DFT results

Calculations on TlPaO4 (C2/c) with r²SCAN yield a net magnetization of 0.00 μB per atom.
Calculations on CaTlGa (P-6m2) with GGA-PBE yield a net magnetization of 0.00 μB per atom.
Calculations on cubic perovskite CsSnF3 with r²SCAN+rVV10 yield a net magnetization of 0.00 μB per atom.
With HSE, we obtain for CsHgF (P4/nmm) a net magnetization of 0.00 μB per atom.
Calculations on PbHfSe3 (Pnma) with r²SCAN+rVV10 yield a net magnetization of 0.00 μB per atom.
With r²SCAN+rVV10, we obtain for ScNiAs (F-43m) a net magnetization of 0.00 μB per atom.
With GGA-PBEsol, we obtain for CaCd3 (Pm-3m) a net magnetization of 0.00 μB per atom.
Calculations on KZnInBrCl3 (Pnma) with r²SCAN yield a net magnetization of 0.00 μB per atom.
Calculations on NaS (Pmm2) with r²SCAN yield a net magnetization of 0.00 μB per atom.
With r²SCAN+rVV10, we obtain for cubic K2SnCl6 a net magnetization of 0.00 μB per atom.
With GGA-PBEsol, we obtain for RuIrP (F-43m) a net magnetization of 0.00 μB per atom.
Calculations on K2PtBr6 (I4/m) with r²SCAN yield a net magnetization of 0.00 μB per atom.
Calculations on Li3Al (I4/mmm) with GGA-PBEsol yield a net magnetization of 0.00 μB per atom.
With r²SCAN+rVV10, we obtain for Cu2ZrTeI4 (I4/m) a net magnetization of 0.00 μB per atom.
With r²SCAN, we obtain for cubic SnWO4 a net magnetization of 0.00 μB per atom.
With r²SCAN, we obtain for KVB2O6 (Cm) a net magnetization of 0.00 μB per atom.